Ag$_3$ZnAl$_6$ (space group P$\bar{3}$m1, no. 164) by PBEsol => lowest optical phonon at the zone centre (negative if imaginary) 26.57 cm⁻¹
TiW$_4$ (space group I4/m, no. 87) by EAM (force field) => lowest optical phonon at the zone centre (negative if imaginary) 127.4 cm⁻¹
Ti$_6$CoCu$_5$ (space group Cmm2, no. 35) by PBEsol => lowest optical phonon at the zone centre (negative if imaginary) 56.62 cm⁻¹
HgGeS (space group P3m1, no. 156) by PBEsol => lowest optical phonon at the zone centre (negative if imaginary) 23.63 cm⁻¹
stannite Cu$_2$HgGeTe$_4$ (space group I$\bar{4}$2m, no. 121) by SevenNet-l3i5 (machine-learned potential) => lowest optical phonon at the zone centre (negative if imaginary) 35.01 cm⁻¹
ScNiCu (space group I4mm, no. 107) by PET-OMat-S (machine-learned potential) => lowest optical phonon at the zone centre (negative if imaginary) 154.6 cm⁻¹
BaMg3Ga2 (space group C2/m) by MACE-MPA-0 (machine-learned potential) => lowest optical phonon at the zone centre (negative if imaginary) 57.89 cm⁻¹
Sc4GeS3 (space group I4/mmm) by PBEsol => lowest optical phonon at the zone centre (negative if imaginary) 119.8 cm⁻¹
MgPdAuZn (space group F-43m) by PBEsol => lowest optical phonon at the zone centre (negative if imaginary) 96.74 cm⁻¹
PtSnS (space group Pca2$_1$, no. 29) by PBEsol => lowest optical phonon at the zone centre (negative if imaginary) 86.10 cm⁻¹
ScGeTaO6 (space group P42nm) by PBEsol => lowest optical phonon at the zone centre (negative if imaginary) 75.68 cm⁻¹
Cd$_4$ZnSeTe$_4$ (space group R3m, no. 160) by SevenNet-0 (machine-learned potential) => lowest optical phonon at the zone centre (negative if imaginary) 20.55 cm⁻¹
MnFe$_3$PtNi$_3$ (space group Imm2, no. 44) by PBEsol => lowest optical phonon at the zone centre (negative if imaginary) 118.0 cm⁻¹
InSbTe$_2$ (space group R3m, no. 160) by PET-OMat-S (machine-learned potential) => lowest optical phonon at the zone centre (negative if imaginary) 36.50 cm⁻¹
TiCo$_5$ (space group Cmmm, no. 65) by PBEsol => lowest optical phonon at the zone centre (negative if imaginary) 156.3 cm⁻¹
V7Cr (space group I4/mmm) by PBEsol => lowest optical phonon at the zone centre (negative if imaginary) 154.2 cm⁻¹